Simulation summary

Crystal	Symmetry	Case	Method	Remark	Result
low-density a-InGaZnO4 (ρ = 5.24 g/cm³)	-	Zn atom (with a share of the trapped electrons; neighbours O at 2.05, 2.05 and 2.08 Å; nearest metal Ga at 2.59 Å; 1.52 Å from the defect) at an O vacancy with one H 2.4 Å away (charge -1; as H on metal; the missing O was bonded to 1 Ga and 2 Zn; the metals nearest to the vacant site are Zn at 1.5 Å, Ga at 1.6 Å, Zn at 1.6 Å, Zn at 3.5 Å and Ga at 3.6 Å)	HSE06 ΔSCF on r²SCAN geometries	not checked against measurements; a learned potential made the glass; metals trap two of the electrons, and in HSE06 such forms are almost never as stable as charge +1; without the cell's charged background, about 0.2 eV higher per unit of positive charge	ΔEB(Zn 2p) with respect to the pristine-film Zn average -0.18 eV
initial complex formed between MoCl3F and HF in the gas phase before protolytic cleavage to MoCl2F2 and HCl	-	triplet	ωB97M-V//ωB97X-D3(BJ)	not checked against measurements	ΔH(298 K) relative to separated reactants -32.0 kJ/mol
clean Mo(110)	-	Cl atom (bonded to 3 Mo of the surface) of the adsorbed product of the step TaCl5 → TaCl4* + Cl*, coverage 0.89 per nm²	RPBE ΔSCF on r²SCAN+rVV10 geometries	not checked against measurements; the product may have lower forms	ΔEB(Cl 2p3/2) + Φ(adsorbate-free surface), relative to the average over 5 Cl bonded to Ta in gaseous TaCl5 -2.08 eV
an α-In2Se3-type monolayer of GaInS3 (S-Ga-S-In-S from the bottom)	-	the polar form is the one with its fourfold metal below, in a form that is polar, but stacked as AbBaC, on its own relaxed lattice	DFT-PBEsol	not checked against measurements	ΔE_tot w.r.t. the polar polymorph 4.08 meV per 5-atom cell
indium gallium oxide (amorphous, 2 In per 1 Ga)	-	O atom (of a hydroxyl; neighbours In at 2.13 Å (which has 6 O), In at 2.16 Å (6 O); H at 0.985 Å; 0.98 Å from the defect) at interstitial H (charge +1; as a hydroxyl; nearest metals In at 2.5 Å, In at 2.6 Å, In at 2.7 Å, In at 2.7 Å and Ga at 3.2 Å)	LAK with a full core hole on r²SCAN geometries	such values missed their lab check; a learned potential made the glass	O K-edge XANES onset shift (same atom, with defect minus without) 1.53 eV; centre-of-gravity shift of the O K-edge absorption spectrum with respect to the same atom in the defect-free cell 0.94 eV
bare monoclinic HfO2 (-111) slab	-	band of the skeletal bend at Si bonded to two C, N and O (mixed with the antisymmetric Hf-O stretch of O bonded to two Hf and Si; the higher in wavenumber of 2 such; one mode per cell) at the reacting site after the step SiMe2(NMe2)2 → SiMe2(NMe2)* + NMe2*, 1.3 nm² cell	DFT-PBEsol	such values missed their lab check in r2SCAN+rVV10; the product may have lower forms; less sure, as it couples to atoms that were held	harmonic normal-mode frequency 467 cm⁻¹
aqueous B(OH)2-OSi(OH)3 + H2O reaction (B-O cleavage, borosilicate glass cluster model)	-	2 further explicit waters, in pure water, associative path	ωB97M-V/SMD//B3LYP-D4	this method missed its lab check; in ωB97M-V/SMD it lies below a neighboring minimum, so is no barrier from that side	free energy of the H-transfer transition state TS3 relative to the isolated reactants at 25 °C 63.9 kJ/mol; TS4 free energy referenced to the infinitely separated reactants (B–O bond rupture and H transfer, 25 °C) 64.7 kJ/mol
reaction Ru(Me-amd)2(CO)2* → Ru(Me-amd)2(CO)* + CO* on Ru(10-15) precovered with 5.9 CO per nm²	-	1.69 nm² cell, Me-amd: N,N'-dimethylacetamidinate	optB88-vdW//rev-vdW-DF2	the same calculation in rev-vdW-DF2 missed its lab check on clean surfaces' barriers; the saddle has no imaginary mode on a rigid slab	transition-state energy relative to the adsorbed reactant 0.42 eV; transition-state destabilization relative to the clean surface, both energies referenced to the gas (positive = less stable) 0.54 eV
the reaction Ni(CH2CHCH2)(Cp)* → Ni(CH2CCH2)(Cp)* + H* on Si-terminated NiSi2(111) precovered with 5.2 H per nm²	-	1.15 nm² cell	harmonic transition-state theory on optB88-vdW//rev-vdW-DF2	the same calculation in rev-vdW-DF2 missed its lab check on clean surfaces' barriers; the saddle is mainly another motion than the bond's breaking; may be too fast, as any rise to the separated fragments isn't counted	decadic logarithm of the forward rate coefficient in s⁻¹ at 200 °C 0.2; decadic logarithm of the forward rate coefficient in s⁻¹ at 300 °C 2.4; decadic logarithm of the forward rate coefficient in s⁻¹ at 400 °C 4.0; decadic logarithm of the reactive sticking coefficient at 300 °C in the absence of blocking by the layer -1.9
elementary step SiH3Cl* → SiH2Cl* + H* on the Si-precovered (15.8 per nm²) Si-terminated PtSi(011) surface, axes b < a < c	-	1.58 nm² cell	optB88-vdW//rev-vdW-DF2	the same calculation in rev-vdW-DF2 missed its lab check on clean surfaces' barriers; the search may have missed a lower arrangement of the layer; the clean surface was searched harder than the layer	transition-state destabilization relative to the clean surface, both energies referenced to the gas (positive = less stable) 0.15 eV
diffusion of the interstitial O along the Σ9 (221)[1-10] symmetric tilt grain boundary in CsCl-type RuAl	-	-	RPBE	not checked against measurements	migration energy barrier in the [1-10] direction 1.63 eV; migration energy barrier in the [11-4] direction 2.05 eV; minimum migration barrier over directions, relative to the bulk value 0.37 eV; migration barrier in the easiest direction minus the bulk's, plus the segregation energy -0.91 eV
ScAl	Pm-3m	vacancy-mediated calcium diffusion, starting from Ca on Al's site and a vacancy of Al, whose lowest pair has Ca moved to Sc's site, rich limits set by the pure elements or spontaneous vacancies, ignoring other compounds	PBEsol on r²SCAN geometries	the same calculation in r2SCAN missed its lab check; the whole cell distorts, so it may depend on the cell's size; an upper bound; diffusion in real samples may be far faster	diffusion activation energy at the equilibrium vacancy concentration under Sc-rich conditions 3.18 eV; diffusion activation energy at the equilibrium vacancy concentration under Al-rich conditions 4.12 eV
cubic Y2O3	Ia-3	Ca on Y's site next to Ca on Y's site, charge -1, spin 1/2, on the Y site with 6 O at a mean 2.28 Å and the Y site with 6 O at a mean 2.28 Å, about C1 symmetry	DD-PBE0 on HSE06 geometries	this charge is never the stable one	integrated spin density summed over all Ca sites 0.00 electrons; integrated spin density summed over all O sites 1.02 electrons; integrated spin density summed over all Y sites -0.02 electrons
clean C54-TiSi2(001)	-	surface Ti atom (bonded to 8 Si, and to F of the adsorbate; 0.1 Å above the adsorbate-free surface's top heavy atom; one of 3 alike) beside reacted TaF5 (split into F4Ta (on Si and Ti) and F (on Ti)), coverage 0.64 per nm²	r²SCAN on r²SCAN+rVV10 geometries	the thin slab distorts; the surface is metastable, as it has a lower form; other products may be lower	ground-state QTAIM charge of Ti 1.39 e; atoms-in-molecules (AIM) charge on Ti with the core vacancy present and its charge counted 0.99 e; initial-state ΔBE(Ti 2p3/2) range across like atoms (max − min) 0.13 eV
amorphous Al2O3 on amorphous InGaZnO4	-	Al atom (bonded to 3 O at 1.72 to 1.87 Å and 1 N at 1.82 Å; bonded to the added N; 2.0 Å into the amorphous Al2O3 from the interface) at an O vacancy with added N (charge -1; 1.8 Å into the amorphous Al2O3 from the interface) in a stack	HSE06 ΔSCF	atoms' shifts narrowly missed their lab check; one small model of the interface; the frozen core made Al's shifts 12% off in test molecules	Al 2p core-level shift relative to the same atom in the defect-free structure -1.10 eV
bare GaAs(110)	-	surface Ga atom (bonded to 2 As, and to 2 O of the adsorbate; 0.3 Å below the adsorbate-free surface's top heavy atom) beside intact adsorbed RuO4, coverage 0.74 per nm²	r²SCAN+rVV10	partly dissociated, with a bond stretched by over 18%; a bond of the surface opens	minimum Ga–As bond length 2.40 Å; d_max(Ga–As) 2.42 Å; minimum Ga–O bond distance to the adsorbed species 1.89 Å; maximum Ga–O bond distance to the adsorbate 1.96 Å